CdSnPBi (No. 160); PBE; formation enthalpy -0.02 eV atom⁻¹
Au3SbS3 (R3c); PET-OMat-S+D3(BJ) (machine-learned potential); formation enthalpy -0.18 eV atom⁻¹
Ni3Nb4P8 (No. 115); SevenNet-l3i5 (machine-learned potential); formation enthalpy -0.78 eV atom⁻¹
ordered W0.5Mo0.5Te2 (No. 164); PET-OMat-S (machine-learned potential) (remark: doubtful: it includes the strain energy of another functional's geometry); formation enthalpy -0.17 eV atom⁻¹
ordered Ge0.5Sn0.5Se2, ultrathin sheet; PBEsol; formation enthalpy -0.22 eV atom⁻¹
Ni2Pt3Co2Mn (No. 99); WC (remark: doubtful: it includes the strain energy of another functional's geometry); formation enthalpy -0.03 eV atom⁻¹
AlB5N3P3 (No. 5); PBE+D3(BJ); formation enthalpy -0.34 eV atom⁻¹
La2CoTiO6 (Fm-3m); PBE (remark: not the ground state); formation enthalpy -2.74 eV atom⁻¹
ordered ZnSi0.25Ge0.75N2 (No. 1); PBE; formation enthalpy -0.23 eV atom⁻¹
Ni3Pd3FeMn (No. 99); MACE-MPA-0 (machine-learned potential); formation enthalpy -0.12 eV atom⁻¹
ordered Hf0.5Ti0.5Cl4 (No. 3); PBE (remark: doubtful: it includes the strain energy of another functional's geometry); formation enthalpy -1.78 eV atom⁻¹
tungsten(IV) selenide (No. 136); r2SCAN; formation enthalpy -0.12 eV atom⁻¹ [measured: WSe2 (P63/mmc): formation enthalpy = -185.5 kJ/mol (powder, 298.15 K, fluorine combustion calorimetry)]
PbRh6Ge (No. 187); PBE; formation enthalpy -0.04 eV atom⁻¹
AlBiSc2O6 (No. 146); PBE; formation enthalpy -2.72 eV atom⁻¹
ScLuO3 (P-3m1); PBE; formation enthalpy -3.51 eV atom⁻¹
YSc2AlN4 (I-4m2); PET-MAD-S 1.6 (machine-learned potential); formation enthalpy -1.77 eV atom⁻¹